formula, case, functional, remark, lower principal strain of the electrode to fit the film (positive if tensile) [%], higher principal strain of the electrode to fit the film (positive if tensile) [%]
"short-circuited Pd/o-HfO₂/Pd heterostructure (polar Pca2_1 phase, all layers (111)-oriented)", "sharp-interface monodomain model, 6 cation planes, fcc Pd strained to the film's in-plane cell, cubic fluorite reference for P", r2SCAN+rVV10, not checked against measurements, -2.6, 0.0